Calculated properties

Q: What does DFT-HSE06 give for Si(001)/ZrSi2(010) heterointerface with Sb atoms occupying Si sites (areal density 1.69 × 10¹⁴ cm⁻²) (remark: the contact is strongly strained; an idealized interface; the same calculation in r2SCAN failed its lab check)?
A: The E_seg (from bulk Si) is -0.82 eV, the bulk-to-interface segregation energy ΔE_seg (ZrSi2 bulk reference) is 0.32 eV and the dopant energy difference (ZrSi2 interior minus Si interior) is -1.14 eV.

Task: estimate the DFT-HSE06 result for O as an interstitial at the interface of WSi2(110) on Si(111) (1.95×10¹⁴ per cm²) (remark: another sort of site lies lower; the contact is strongly strained; an idealized interface; the same calculation in r2SCAN failed its lab check).
Answer: E_seg (from bulk Si) -0.72 eV, bulk-to-interface segregation energy ΔE_seg (WSi2 bulk reference) -5.17 eV and dopant energy difference (WSi2 interior minus Si interior) 4.45 eV

Q: What does DFT-HSE06 give for boron replacing silicon at the interface between CoSi2(001) and Si(001), with half a layer of cobalt (areal density 1.69 × 10¹⁴ cm⁻²) (remark: another sort of site lies lower; the contact is strongly strained; an idealized interface; the same calculation in r2SCAN failed its lab check)?
A: The E_seg (from bulk Si) is -0.38 eV, the bulk-to-interface segregation energy ΔE_seg (CoSi2 bulk reference) is -1.13 eV and the dopant energy difference (CoSi2 interior minus Si interior) is 0.75 eV.

Task: estimate the DFT-r2SCAN result for NiSi2(110)/Si(110) interface with interstitial O (areal density 1.59 × 10¹⁴ cm⁻²) (remark: an idealized interface; this method failed its lab check).
Answer: E_seg (from bulk Si) -0.04 eV, bulk-to-interface segregation energy ΔE_seg (NiSi2 bulk reference) -1.62 eV, dopant energy difference (NiSi2 interior minus Si interior) 1.58 eV and ΔSBH for electrons (doped − undoped) -0.04 eV

Task: estimate the DFT-r2SCAN result for H as an interstitial at the interface of PtSi(110) on Si(111) (0.65×10¹⁴ per cm²) (remark: another sort of site lies lower; an idealized interface; this method failed its lab check).
Answer: E_seg (from bulk Si) -1.59 eV, bulk-to-interface segregation energy ΔE_seg (PtSi bulk reference) -1.35 eV and ΔSBH for electrons (doped − undoped) 0.08 eV

Q: What does DFT-r2SCAN give for Be incorporated on Ge or Si sites at the boundary between the Si0.5Ge0.5 layer and the underlying Si(111) (areal density 0.65 × 10¹⁴ cm⁻²) (remark: the alloy is an ordered stand-in)?
A: The E_seg (from bulk Si) is -0.63 eV and the bulk-to-interface segregation energy ΔE_seg (Si0.5Ge0.5 bulk reference) is 0.11 eV.

Q: What does DFT-HSE06 give for interfacial Te occupying an Ge-or-Si site in the C49-TiSi2(010)/Si0.5Ge0.5(001) contact (areal density 1.62 × 10¹⁴ cm⁻²) (remark: a lone dopant may differ; an idealized interface; the same calculation in r2SCAN failed its lab check)?
A: The bulk-to-interface segregation energy ΔE_seg (Si0.5Ge0.5 bulk reference) is -2.76 eV.

Task: estimate the DFT-r2SCAN result for Bi in place of Si at the interface of C54-TiSi2(311) on Si(111) (0.43×10¹⁴ per cm²) (remark: the contact is strongly strained; an idealized interface; this method failed its lab check).
Answer: E_seg (from bulk Si) -1.11 eV and segregation energy E_seg referenced to C54-TiSi2 bulk (negative = favors interface) -1.29 eV

Q: What does DFT-r2SCAN give for nickel substitution for cobalt at the type B interface between CoSi2(111) and Si(111) (areal density 0.65 × 10¹⁴ cm⁻²) (remark: the contact is strongly strained; an idealized interface; this method failed its lab check)?
A: The bulk-to-interface segregation energy ΔE_seg (CoSi2 bulk reference) is 0.53 eV.

Task: estimate the DFT-r2SCAN result for Ge in place of Si at the interface of Er3Si5(11-21) on Si(001) (1.69×10¹⁴ per cm²) (remark: an idealized interface; this method failed its lab check).
Answer: E_seg (from bulk Si) -0.24 eV, bulk-to-interface segregation energy ΔE_seg (Er3Si5 bulk reference) -0.19 eV, dopant energy difference (Er3Si5 interior minus Si interior) -0.05 eV and ΔSBH for electrons (doped − undoped) 0.00 eV

Task: estimate the DFT-r2SCAN result for H as an interstitial at the interface of InAs on GaSb(001) (1.33×10¹⁴ per cm²).
Answer: bulk-to-interface segregation energy ΔE_seg (GaSb bulk reference) -0.02 eV, bulk-to-interface segregation energy ΔE_seg (InAs bulk reference) -0.06 eV and site-energy difference ΔE (InAs interior − GaSb interior) 0.04 eV

Q: What does DFT-r2SCAN give for F as an interstitial at the interface of Al0.5Ga0.5As on GaAs(001) (1.56×10¹⁴ per cm²)?
A: The bulk-to-interface segregation energy ΔE_seg (GaAs bulk reference) is -0.85 eV, the bulk-to-interface segregation energy ΔE_seg (Al0.5Ga0.5As bulk reference) is -0.06 eV and the site-energy difference ΔE (Al0.5Ga0.5As interior − GaAs interior) is -0.79 eV.

Q: What does DFT-r2SCAN give for substitutional Mg on the Ga or In site at the In0.25Ga0.75As/GaAs(001) heterointerface (areal density 0.78 × 10¹⁴ cm⁻²)?
A: The bulk-to-interface segregation energy ΔE_seg (GaAs bulk reference) is -0.18 eV and the bulk-to-interface segregation energy ΔE_seg (In0.25Ga0.75As bulk reference) is 0.07 eV.

Q: What does DFT-HSE06 give for Tl substituting for Ge at the interface between GaAs and the Ge(110) substrate (areal density 1.46 × 10¹⁴ cm⁻²)?
A: The E_seg (from bulk Ge) is -0.13 eV.

Task: estimate the DFT-r2SCAN result for B in place of Al, Ga or In at the interface of In0.5Al0.5P on In0.5Ga0.5P(001) (1.55×10¹⁴ per cm²).
Answer: bulk-to-interface segregation energy ΔE_seg (In0.5Ga0.5P bulk reference) -0.01 eV, bulk-to-interface segregation energy ΔE_seg (In0.5Al0.5P bulk reference) -0.09 eV, site-energy difference ΔE (In0.5Al0.5P interior − In0.5Ga0.5P interior) 0.09 eV and change in the band discontinuities ΔEv and ΔEc (In0.5Al0.5P minus In0.5Ga0.5P) -0.01 eV

Q: What does DFT-r2SCAN give for Al-for-Si substitution at the abrupt interface of SiO2 with (111)-oriented Si (areal density 0.49 × 10¹⁴ cm⁻²) (remark: a nearly equal site gives another shift; an idealized interface; this method failed its lab check)?
A: The E_seg (from bulk Si) is -1.13 eV.

Q: What does DFT-r2SCAN give for substitutional Al on Ge or Si sites at the Si0.5Ge0.5/Ge(001) interface (areal density 0.78 × 10¹⁴ cm⁻²) (remark: the alloy is an ordered stand-in)?
A: The E_seg (from bulk Ge) is 0.03 eV and the bulk-to-interface segregation energy ΔE_seg (Si0.5Ge0.5 bulk reference) is -0.20 eV.

Task: estimate the DFT-r2SCAN result for substitutional Mg on the Ga or In site at the In0.5Ga0.5P/GaAs(001) heterointerface (areal density 0.78 × 10¹⁴ cm⁻²).
Answer: bulk-to-interface segregation energy ΔE_seg (GaAs bulk reference) -0.14 eV and bulk-to-interface segregation energy ΔE_seg (In0.5Ga0.5P bulk reference) -0.08 eV

Q: What does DFT-r2SCAN give for Fe_i at the SiO2/Si(001) interface (graded interface model) (areal density 0.84 × 10¹⁴ cm⁻²) (remark: an idealized interface; this method failed its lab check)?
A: The E_seg (from bulk Si) is 0.09 eV and the dopant-induced potential step at the SiO2/Si interface (positive when SiO2 bands rise relative to Si) is -0.07 eV.

Task: estimate the DFT-r2SCAN result for CoSi2(110) film on Si(110) substrate, Pt on the Co site at the interface (areal density 0.8 × 10¹⁴ cm⁻²) (remark: the contact is strongly strained; an idealized interface; this method failed its lab check).
Answer: bulk-to-interface segregation energy ΔE_seg (CoSi2 bulk reference) -0.11 eV

Task: estimate the DFT-r2SCAN result for Ge in place of Si at the interface of ZrSi(001) on Si(111) (1.95×10¹⁴ per cm²) (remark: the contact is strongly strained; an idealized interface; this method failed its lab check).
Answer: E_seg (from bulk Si) -0.13 eV, bulk-to-interface segregation energy ΔE_seg (ZrSi bulk reference) -0.38 eV and dopant energy difference (ZrSi interior minus Si interior) 0.25 eV

Q: What does DFT-r2SCAN give for Te impurity at the As site of the TiN(001)/In0.5Ga0.5As(001) heterointerface (areal density 1.44 × 10¹⁴ cm⁻²) (remark: the reference site may not be converged; an idealized interface; this method failed its lab check on Si and Ge)?
A: The bulk-to-interface segregation energy ΔE_seg (In0.5Ga0.5As bulk reference) is -1.14 eV.

Task: estimate the DFT-HSE06 result for Cl_i at the SiO2/Si(111) interface (graded interface model) (areal density 1.95 × 10¹⁴ cm⁻²) (remark: another sort of site lies lower; a lone dopant may differ; an idealized interface; this method failed its lab check).
Answer: E_seg (from bulk Si) -2.55 eV and dopant-induced potential step at the SiO2/Si interface (positive when SiO2 bands rise relative to Si) -0.13 eV

Task: estimate the DFT-HSE06 result for C in place of Ge or Si at the interface of Si0.5Ge0.5 on Si(110) (1.19×10¹⁴ per cm²) (remark: the alloy is an ordered stand-in).
Answer: E_seg (from bulk Si) -0.09 eV, bulk-to-interface segregation energy ΔE_seg (Si0.5Ge0.5 bulk reference) -0.12 eV, dopant energy difference (Si0.5Ge0.5 interior minus Si interior) 0.02 eV and change in ΔEv and ΔEc (Si0.5Ge0.5 − Si) 0.00 eV